DFT results

r²SCAN+rVV10 run on Sc4 Sn1 Te3 (I4/mmm) finished: Fermi-level density of states g(EF) in the presence of SOC = 0.50 per eV per atom
r2SCAN run on Cu1 In1 Sc1 (P-6m2) finished: Cu–In nearest-neighbor distance = 2.59 Å, Sc–In nearest-neighbor distance = 3.06 Å
r2SCAN run on Al2 As1 Sc5 (I4/mcm) finished: bulk modulus = 74 GPa
r2SCAN run on Ba1 Sr2 Zn4 (Immm) finished: free-carrier plasma energy without interband screening = 3.60 eV, lowest unscreened intraband plasma energy over electric-field directions = 3.26 eV, lowest bulk plasmon energy = 9.69 eV, negative of the ratio of the real to the imaginary part of the permittivity at 633 nm = 1.4, solar absorptance at zero transmittance = 31 %, T_vis of a 10 nm film = 47 %
r²SCAN+rVV10 run on alpha-P4S5 finished: conduction-band effective mass = 1.20 m₀
r²SCAN+rVV10 run on KCaYBr6 (P-31c) finished: volume = 35 Å³ per atom
r²SCAN+U run on Br6 Ce1 Na3 (R3) finished: volume = 32 Å³ per atom
r2SCAN run on La2MgSn (P4/mmm) finished: partial DOS of La 5d states at EF per eV and La atom = 0.88, partial DOS of La 4f states at EF per eV and La atom = 0.094, partial DOS of Sn 5s states at EF per eV and Sn atom = 0.022, partial DOS of Sn 5p states at EF per eV and Sn atom = 0.21
r²SCAN+rVV10 run on Bi1 In2 Sn1 (P4/mmm), 119Sn Mössbauer resonance finished: δ(Sn) relative to CaSnO3 or SnO2 = 2.94 mm/s, QS(Sn) = 0.37 mm/s, main component Vzz of the EFG tensor at Sn = -4.49 ×10²¹ V/m², η of the EFG at Sn = 0.00
r2SCAN run on ScNiAs (Pnma) finished: magnitude of e²qQ/h at the Ni site = 5.54 MHz, highest nuclear quadrupole resonance frequency of nickel = 2.98 MHz, main component Vzz of the EFG tensor at As = 8.47 ×10²¹ V/m², η of the EFG at As = 0.34, magnitude of e²qQ/h at the As site = 63.7 MHz, highest nuclear quadrupole resonance frequency of arsenic = 32.5 MHz
r2SCAN run on Ba1 Zn3 (Pmmn) finished: hyperbolic window width = 0.00 eV, average interband ε₂ between 800 and 2500 nm = 32
r2SCAN run on Ba1 Ge1 O9 Si3 (P-6c2) finished: volume = 13 Å³ per atom